Computed values

At the r²SCAN level, an O atom (bonded to 4 Zn; 3.01 Å from the defect) at an O vacancy holding one H (charge +1; as H on metal; the missing O was bonded to 4 Zn; nearest metals Zn at 1.8 Å, Zn at 1.9 Å, Zn at 2.6 Å, Zn at 2.7 Å and Zn at 3.1 Å) in amorphous gallium zinc oxide with an atomic Ga:Zn ratio of 1:5 (remark: not checked against measurements; a learned potential made the glass; without the cell's charged background, about 0.2 eV higher per unit of positive charge; with the core hole its sign may differ) shows a ΔE$_B$(O 1s, initial state) with respect to the pristine-film O average of 0.13 eV and a change in the atom's initial-state O 1s binding energy on introducing the defect of 0.10 eV. At the r²SCAN level, an O atom (bonded to 2 In and 2 Zn; 3.80 Å from the defect) at interstitial H (charge -1; as H on metal; nearest metals In at 1.8 Å, In at 1.9 Å, Zn at 2.9 Å, In at 3.0 Å and In at 3.2 Å) in amorphous indium zinc oxide with an atomic In:Zn ratio of 2:1 (remark: not checked against measurements; a learned potential made the glass; usually not the lowest form at this charge; without the cell's charged background, about 0.2 eV higher per unit of positive charge; with the core hole its sign may differ) shows a ΔE$_B$(O 1s, initial state) with respect to the pristine-film O average of -0.07 eV and a change in the atom's initial-state O 1s binding energy on introducing the defect of 0.07 eV.